First-principles data

| compound | symmetry | system | theory | remark | result |
|---|---|---|---|---|---|
| SrPd2GaSi | P4/nmm | - | HSE06 | - | DOS within ~0.2 eV of E_F 0.500 states/eV per atom |
| Ta-V-Fe compound Ta6VFe | I4/mmm | - | HSE06 | - | DOS within ~0.2 eV of E_F 0.733 states/eV per atom |
| Rh-In-Sn compound Rh2In2Sn | - | slab cut parallel to the (10-10) plane, ≈8-Å-thick layer with the outermost In substituted by Al, indices in the ordered crystal's lattice basis | PBEsol | doubtful | DOS within ~0.2 eV of E_F 0.504 states/eV per atom |
| Ta-Zn compound TaZn3 | P63/mmc | (0001)-oriented surface, 20.0 Å thin film | PBEsol | doubtful | DOS within ~0.2 eV of E_F 0.541 states/eV per atom |
| V-Pd compound VPd7 | I4/mmm | (100)-oriented surface, 5.8 Å thin film | r2SCAN | - | DOS within ~0.2 eV of E_F 0.996 states/eV per atom; spin polarization P close to the Fermi level 32.64 %; maximum spin magnetic moment on a single atom 1.949 μ_B |
| NbRh3 | Pm-3m | - | LDA | - | DOS within ~0.2 eV of E_F 0.577 states/eV per atom; average electron speed at the Fermi level 5.193 10⁵ m/s |
| Sc-Co-Pd-Al compound ScCoPdAl | F-43m | - | r2SCAN | - | DOS within ~0.2 eV of E_F 0.245 states/eV per atom; average electron speed at the Fermi level 6.358 10⁵ m/s; spin polarization P close to the Fermi level 81.54 %; maximum spin magnetic moment on a single atom 1.312 μ_B |
| Cr-Fe compound Cr5Fe3 | Cmmm | (010)-oriented surface, 5.9 Å thin film | r²SCAN+rVV10 | doubtful | DOS within ~0.2 eV of E_F 0.814 states/eV per atom; spin polarization P close to the Fermi level -32.76 %; maximum spin magnetic moment on a single atom 3.016 μ_B |
| Pt-Ni compound PtNi4 | I4/m | - | rMS-RPBEl | - | DOS within ~0.2 eV of E_F 1.161 states/eV per atom; spin polarization P close to the Fermi level -70.13 %; maximum spin magnetic moment on a single atom 0.774 μ_B |
| Ca-Mg-Au-In compound CaMgAu4In2 | R-3m | (11-20)-oriented surface, 7.1 Å thin film | PBEsol | - | DOS within ~0.2 eV of E_F 0.474 states/eV per atom |
| Mg-Ir compound MgIr8 | I4/mmm | - | r2SCAN | - | DOS within ~0.2 eV of E_F 0.935 states/eV per atom |
| Ag-Al compound Ag7Al | I4/mmm | (100)-oriented surface, 4.0 Å thin film | HSE06 | - | DOS within ~0.2 eV of E_F 0.293 states/eV per atom |
| V-Pt-Zn compound VPt3Zn2 | P4/mmm | (101)-oriented surface, 10.7 Å thin film | r2SCAN | - | DOS within ~0.2 eV of E_F 0.520 states/eV per atom |
| Ti-Nb compound TiNb4 | C2/m | - | HSE06 | - | DOS within ~0.2 eV of E_F 1.121 states/eV per atom |
| Mn-Cu-Al compound MnCu3Al6 | P3m1 | - | HSE12s | - | DOS within ~0.2 eV of E_F 0.244 states/eV per atom; spin polarization P close to the Fermi level -9.17 %; maximum spin magnetic moment on a single atom 3.666 μ_B |
| Ca-Pt-Zn compound CaPtZn2 | R3m | - | PBEsol | - | DOS within ~0.2 eV of E_F 0.455 states/eV per atom; average electron speed at the Fermi level 6.539 10⁵ m/s; Hill shear modulus 31.31 GPa; E_Hill 81.59 GPa; elastic constant C11 168.5 GPa; elastic constant C12 88.99 GPa |